[DFT (PBEsol)] rhombohedral Ti3Mo3Al2 (R32, no. 155), (10-10) surface plane, slab thickness = 6.1 Å: density of states within about 0.2 eV of the Fermi level = 1.016 states/eV per atom
[MS1] Ta2Pd (P4/nmm), (100) surface, 8.2 Å film: density of states within about 0.2 eV of the Fermi level = 0.925 states/eV per atom
[DFT (PBEsol)] SrPdZnGa2 (I-4m2): density of states within about 0.2 eV of the Fermi level = 0.532 states/eV per atom, shear modulus (Hill average) = 19.56 GPa, Young's modulus (Hill average) = 53.68 GPa, elastic constant C11 = 112.6 GPa, elastic constant C12 = 27.80 GPa, elastic constant C13 = 65.53 GPa
[BLYP] ScNbGe, thin film exposing the (001) face, ≈7-Å-thick layer with the outermost Sc substituted by La, indices in the ordered crystal's lattice basis: density of states within about 0.2 eV of the Fermi level = 0.993 states/eV per atom
[DFT (PBEsol)] Nb5WMn4 (P4/mmm), (110) surface, 6.5 Å film: density of states within about 0.2 eV of the Fermi level = 1.089 states/eV per atom, spin polarisation near the Fermi level = -28.18 %, largest spin moment on one atom = 1.748 μB
[DFT (r2SCAN)] orthorhombic BaAuSn (Imm2, no. 44), (100) surface plane, slab thickness = 9.9 Å: density of states within about 0.2 eV of the Fermi level = 0.331 states/eV per atom
[DFT (r2SCAN)] tetragonal Fe2Pt2Ni3 (I4/mmm, no. 139): density of states within about 0.2 eV of the Fermi level = 0.960 states/eV per atom, spin polarisation near the Fermi level = -66.45 %, largest spin moment on one atom = 3.018 μB
[r2SCAN+SOC] RhCu5 (C2/m), (010) surface, 7.3 Å film: density of states within about 0.2 eV of the Fermi level = 0.490 states/eV per atom
[DFT (PBEsol)] trigonal Au3Bi5Sb (P31m, no. 157), (10-10) surface plane, slab thickness = 11.7 Å: density of states within about 0.2 eV of the Fermi level = 0.516 states/eV per atom
[DFT (PBEsol)] monoclinic CaAu3Sn3 (P21/m, no. 11), (010) surface plane, slab thickness = 9.4 Å: density of states within about 0.2 eV of the Fermi level = 0.375 states/eV per atom
[optB88-vdW] IrIn2 (Fm-3m), (110) surface, 8.9 Å film (remark: doubtful): density of states within about 0.2 eV of the Fermi level = 0.473 states/eV per atom
[DFT (PBEsol)] TaWAu (P4/nmm), (100) surface, 8.2 Å film: density of states within about 0.2 eV of the Fermi level = 0.745 states/eV per atom
[r2SCAN+SOC] hexagonal Ba3SnN (P63/mmc, no. 194), (11-20) surface plane, slab thickness = 15.1 Å: density of states within about 0.2 eV of the Fermi level = 0.819 states/eV per atom
[DFT (PBEsol)] MnFe2Al3, thin film exposing the (101) face, film thickness ~8 Å, {310}-oriented with respect to the parent cubic axes, In in place of the outermost Al: density of states within about 0.2 eV of the Fermi level = 1.073 states/eV per atom, largest spin moment on one atom = 2.796 μB
[DFT (PBEsol)] trigonal Hf2Pd3In (P-3m1, no. 164), (10-10) surface plane, slab thickness = 12.0 Å: density of states within about 0.2 eV of the Fermi level = 0.677 states/eV per atom
[vdW-DF3-opt2] NbRuRhAl (P4mm), (110) surface, 6.3 Å film: density of states within about 0.2 eV of the Fermi level = 0.598 states/eV per atom
[DFT (r2SCAN)] tetragonal Ti3RhPt2 (P4/mmm, no. 123), (101) surface plane, slab thickness = 10.9 Å: density of states within about 0.2 eV of the Fermi level = 0.991 states/eV per atom
[hybrid DFT (HSE06)] tetragonal ZrBi (P4/nmm, no. 129): density of states within about 0.2 eV of the Fermi level = 0.472 states/eV per atom, mean Fermi velocity = 6.336 10⁵ m/s
[DFT (r2SCAN)] MnAu2Zn (Fm-3m), (110) surface, 6.6 Å film: density of states within about 0.2 eV of the Fermi level = 0.370 states/eV per atom, spin polarisation near the Fermi level = -17.24 %, largest spin moment on one atom = 4.456 μB
[r2SCAN+SOC] tetragonal TiTa4W5 (P4/mmm, no. 123), (110) surface plane, slab thickness = 4.5 Å (remark: doubtful): density of states within about 0.2 eV of the Fermi level = 1.405 states/eV per atom
[DFT (PBEsol)] Ni2AuIn (I-4m2), (100) surface, 7.6 Å film: density of states within about 0.2 eV of the Fermi level = 0.853 states/eV per atom
[DFT (r2SCAN)] AuPd2InSn2, (10-10) film, about 12 Å thick (on the ordered crystal's own axes), with Cu for the outermost Sn: density of states within about 0.2 eV of the Fermi level = 0.386 states/eV per atom
[WC+SOC] YPd2Au8, thin film exposing the (100) face, thickness t ≈ 7 Å (ordered-cell indices) (remark: doubtful): density of states within about 0.2 eV of the Fermi level = 0.440 states/eV per atom
[DFT (PBEsol)] tetragonal Fe4Co3Pd (I4/mmm, no. 139), (100) surface plane, slab thickness = 7.7 Å: density of states within about 0.2 eV of the Fermi level = 1.014 states/eV per atom, spin polarisation near the Fermi level = -66.21 %